Computed values

We ran DFT (PBEsol) on the (11-20) surface of GaVC2 [P63mc] (6.6 Å film) and found that its E$_{surf}$ is 1.97 J m-2.